When ClF3 adsorbed on Si(100)-(2×1), with one H on each dimer atom (coverage 0.85 per nm², reacted: split into Cl (on Si) and 3 × F (on Si), 3 Cl-F bonds opened) is calculated with ωB97M-V//r2SCAN+rVV10 (remark: not checked against measurements; other products may be lower), the reactive adsorption energy from the gas (negative if exothermic) is -11.72 eV.